DFT results

| crystal | space group | system | method | result |
|---|---|---|---|---|
| KCaCO3F | P-6m2 | (11-20) surface, 5.2 Å film | r²SCAN | E_vac − E_VBM 5.91 eV |
| hexagonal zirconium vanadium sulfide ZrVS₄ | P6̄m2 | As at the S position (next to 3 Zr), biaxial ε_∥ = +1% on (0001), doping level 1/16 | PBE+D3(BJ) | substitution energy 2.48 eV |